Computed values

Calculations on the (11-20) surface of IrZnIn2 (space group P63/mmc) (11.1 Å film) with HSE06 hybrid DFT (remark: doubtful: it includes the strain energy of another functional's geometry) yield a surface formation energy of 1.08 J m-2.
With HSE06 hybrid DFT, we obtain for Al substituting for B (Al_B) in Sc2Rh4Pt2B (scandium rhodium platinum boride) (space group I4/mmm) (sublattice concentration 1/4) a DOS near EF (about ±0.4 eV) of 0.544 states/eV per atom.
With DFT (PBEsol), we obtain for neutral interstitial Xe (Xe_i) in Sr2IrCu3Ga4 intermetallic (space group P-4m2) (30-atom cell, chemical potentials of the pure elements) a formation energy E_f of 5.32 eV.
With HSE06 hybrid DFT, we obtain for the (100) facet of NiAu2In intermetallic (space group I4/mmm) (8.1 Å thick) (remark: doubtful: it includes the strain energy of another functional's geometry) a surface formation energy of 1.05 J m-2.
Calculations on a sheet of Sb2SSeTe (space group Cm) (1 layer) with DFT-LDA yield a calculated band-gap energy of 0.52 eV.
With rVV10, we obtain for HfTiNbMn3 intermetallic (space group I4/mmm) (remark: doubtful: it includes the strain energy of another functional's geometry) an E_form of -0.18 eV per atom.
Calculations on the (001) facet of NaRhF6 (sodium rhodium fluoride) (space group Fm-3m) (4.2 Å thick) with r2SCAN meta-GGA yield a highest spin magnetic moment among all atomic sites of 1.107 Bohr magnetons.
With r2SCAN meta-GGA, we obtain for MgScNi (space group P-62m) a lattice constant a of 7.021 angstrom, a lattice parameter c of 3.691 angstrom, a mass density of 4.045 g/cm^3, a mean nearest-neighbour distance of 2.666 angstrom and a shortest interatomic distance of 2.551 angstrom.